Simulation summary

According to RPBE//rev-vdW-DF2, the reaction AlH3(N(CH3)3)* → AlH3* + N(CH3)3* on Mo(110) precovered with 2.3 acac per nm² (1.75 nm² cell, acac: acetylacetonate) (remark: the layer has a lower arrangement that the search missed; only an estimate, as no saddle converged) has an apparent activation energy relative to the gas-phase reactant of -0.57 eV.
According to optB88-vdW//rev-vdW-DF2, the reaction Ru(Me-amd)2(CO)2* → Ru(CH3NC(CH3)NCH2)(Me-amd)(CO)2* + H* on Al-terminated RuAl(100) precovered with 1.9 CH3CH(CH2)CH3 per nm² (1.61 nm² cell, Me-amd: N,N'-dimethylacetamidinate) (remark: the same calculation in rev-vdW-DF2 missed its lab check on clean surfaces' barriers; any barrier to entering the layer is left out) has an apparent activation energy relative to the gas-phase reactant of -1.67 eV.